Simulation summary

NbB2 [P6/mmm, #191], F_i, p(HF) = p(H2) = 1 bar, assuming no compound formation
functional: r²SCAN+rVV10 on rescaled r²SCAN geometries
remark: not checked against measurements; the real crystal is probably full of vacancies, unlike this ideal one
log10 of the solubility in F atoms per host atom (100 °C): -85.9
log10 of the solubility in F atoms per host atom (400 °C): -49.8
log10 of the solubility in F atoms per host atom (800 °C): -33.0

VN [P-6m2], interstitial F, under 1 bar each of HF and H2, if no compound forms
functional: RPBE on rescaled r²SCAN geometries
remark: not checked against measurements
log10 of the solubility in F atoms per host atom (100 °C): -75.6
log10 of the solubility in F atoms per host atom (400 °C): -44.4
log10 of the solubility in F atoms per host atom (800 °C): -29.9

Ta5N6 [P6_3/mcm, #193], F_i, p(HF) = p(H2) = 1 bar, assuming no compound formation
functional: PBEsol on rescaled r²SCAN geometries
remark: not checked against measurements; the real crystal is probably full of vacancies, unlike this ideal one
log10 of the solubility in F atoms per host atom (100 °C): -44.7
log10 of the solubility in F atoms per host atom (400 °C): -27.1
log10 of the solubility in F atoms per host atom (800 °C): -18.8